harmonic transition-state theory on r2SCAN+rVV10//rev-vdW-DF2 gives the reaction HCN* → CN* + H* on Si-terminated tetragonal MoSi2(112) (remark: the same calculation in rev-vdW-DF2 missed its lab check on barriers) a log10 of the site-normalized backward rate constant in s⁻¹ at unit coverages, 300 °C of 1.8 and a log10 of the reaction probability per gas-surface collision at 300 °C of 0.0.
DFT-HSE06 gives a B_Ge center in α-quartz germanium dioxide a r_min(B–O), charge state q = +1 of 1.34 Å, a B dopant offset from the lattice site at q = +1 of 0.47 Å, a r_min(B–O), charge state q = 0 of 1.36 Å, a B dopant offset from the lattice site at q = 0 of 0.66 Å, a r_min(B–O), charge state q = -1 of 1.47 Å and a B dopant offset from the lattice site at q = -1 of 0.06 Å.
DFT-r2SCAN predicts that interstitial C at the metastable form of the coincidence interface of Si-terminated NiSi2(111) with O-terminated α-quartz SiO2(0001) (one solute per 0.88 nm² of interface, lattice-matched at 7:4 surface cells with a 19.1° twist, mismatch strain of 2.4% and 2.4% taken up by SiO2) (remark: this method missed its lab check; an idealized interface, with no sites tried inside the SiO2; the partner has distorted; the clean interface may be only metastable; the conductor would break within itself first; the fracture surfaces are metastable; the bare oxygen-rich face may have a lower form) has a solute-induced change in the work of separation per solute atom in the Rice-Wang model, solute on the NiSi2 side after fracture (negative = embrittling) of -0.31 eV and a change in work of separation per unit area, solute on the NiSi2 fracture surface of -0.06 J m⁻².
detailed balance with unit sticking on rev-vdW-DF2 predicts that the CH2CHI adsorbate on Cu(111) (remark: this method missed its lab check on binding energies) has a lg(k_des/s⁻¹) at T = 200 °C of 10.5, a lg(k_des/s⁻¹) at T = 300 °C of 11.4 and a lg(k_des/s⁻¹) at T = 400 °C of 12.0.
DFT-r2SCAN gives slip by 1/3[1-100] on (0001) in rhenium (P6_3/mmc) (ε∥ = +2% (biaxial, in-plane, tension positive)) a magnitude of the slip vector of 1.625 Å.
RPBE gives the (21-31) twin boundary in hcp Ru with Co solute (0.93 nm² per solute atom) (remark: only its sign in r2SCAN was checked against measurements) a Rice-Wang change in work of separation per solute atom, solute left in its as-cleaved position (negative if embrittling) of 0.16 eV.
ωB97M-V/SMD//B3LYP-D4 with no outer waters gives the dication [Ru(C3H4N2)(H2O)5]²⁺ in water (octahedral, singlet, ligand bound by 1 ring N, protonated at ring N; ligand, in any protonation state: pyrazole) an IAO partial charge of Ru of 0.91 e, an intrinsic atomic orbital charge on the pyrazole ligand of 0.23 e, a mean q_IAO per H₂O ligand of 0.17 e and a maximum hydrogen IAO charge of 0.437 e.
HSE06 on r2SCAN+rVV10 geometries gives 2H-phase WS2 (P63/mmc) with 4.17% Ta-for-W substitution (dopant concentration 7.7×10²⁰ cm⁻³) (non-SOC calculation, bulk layered phase, ordered array of charge-neutral dopants, undoped lattice constants from r2SCAN+rVV10) (remark: this method missed its lab check) a calculated hole-induced band gap change in the pristine host (jellium model, equal carrier density) of -0.039 eV, an optical effective mass of the undoped host with the same number of holes in a jellium background of 0.720 m_0 and an unscreened ħω_p (undoped host, same hole concentration in jellium) of 1.21 eV.